A Cr-on-Hf substitution in monoclinic HfO2 (P2_1/c) (net magnetization 1 μB (q = +1), 2 μB (q = 0)) was studied in DD-r2SCAN (remark: the host also self-traps holes; such values missed their lab check), where its vertical photoionization energy (hole release from charge +1) equals 2.19 eV.
Within HISS, Hg on Si's site in α-quartz SiO2 (P3221) (net spin 0 μB at charge 0 and 1 μB at charge -1, in a metastable form at charge -1) (remark: a lower electronic state was found; such values missed their lab check) is found to have a vertical photoionization energy (electron release from charge -1) of 7.48 eV and a vertical emission energy if radiative (hole capture at charge -1) of 1.49 eV.